{"formula": "Pb2HfZrO6", "sg": "R3m", "case": "neutral Pb vacancy (site 2 of 2), 30-atom cell", "xc": "PBEsol", "remark": "doubtful: the moment doesn't fit the electron count, so bands are partly filled on this k-mesh", "net μ_spin per cell [μ_B]": 1.807, "highest spin moment of any atom [μ_B]": 0.215}